1. orthorhombic Cs2LiNbO4 (Cmc2_1): r2SCAN, static, by perturbation theory powder's static d 1.55 pm/V, static d for like polarisations in the best direction 2.44 pm/V
2. VO2F (Cc): r2SCAN, static, by perturbation theory powder's static d 25.74 pm/V, static d for like polarisations in the best direction 39.81 pm/V
3. monoclinic Bi(OH)F2 (Cc): r2SCAN, static, by perturbation theory powder's static d 1.98 pm/V, largest static d for like polarisations 3.12 pm/V
4. monoclinic Si2B3ON5 (Cm): r2SCAN, static, by perturbation theory powder's static d 4.15 pm/V, static d for like polarisations in the best direction 6.45 pm/V